{"compound": "Nb5P3", "space_group": "Pnma", "method": "r²SCAN", "formation enthalpy [eV per atom]": -0.98}
{"compound": "Y5PtCu4", "space_group": "#123", "method": "r²SCAN", "Y 4d partial density of states at the Fermi level per eV per Y atom": 0.73, "Pt 5d partial density of states at the Fermi level per eV per Pt atom": 0.22, "Cu 3d partial density of states at the Fermi level per eV per Cu atom": 0.10}
{"compound": "Ba3Ca4Au4", "space_group": "#71", "method": "r²SCAN", "C44 [GPa]": 6.9, "C55 [GPa]": 9.9, "C66 [GPa]": 17.0}
{"compound": "Zr4InC2Bi", "space_group": "#187", "method": "r²SCAN", "ρ × λ (worst axis) [×10⁻¹⁶ Ω m²]": 92.6}